Simulation summary

Within ωB97X-D3(BJ), gaseous ZnEt(OiPr) (name: ethyl(isopropoxo)zinc) is found to have a center–ligand internuclear distance R(Zn–C) of 1.936 Å, a d(Zn–O) of 1.783 Å and a ∠C–Zn–O of 176 °.
Within RPBE//rev-vdW-DF2, the reaction MoCp(CO)2(NO)* → Mo(CO)2(NO)* + (Cp)* on Mo(321) (remark: it probably has a faster way to split; only an estimate, as no saddle converged; further bonds break past the saddle) is found to have an activation energy (E_a) relative to the adsorbed reactant state of 1.36 eV and an apparent activation energy relative to the gas-phase reactant of -1.91 eV.